Computed values

We ran rVV10 on C14H10P4 in P-1 and found that its ΔHf is 0.03 eV atom⁻¹.
When Pb2CuWO6 in Fm-3m is calculated with PBEsol, the ΔHf is -1.45 eV atom⁻¹.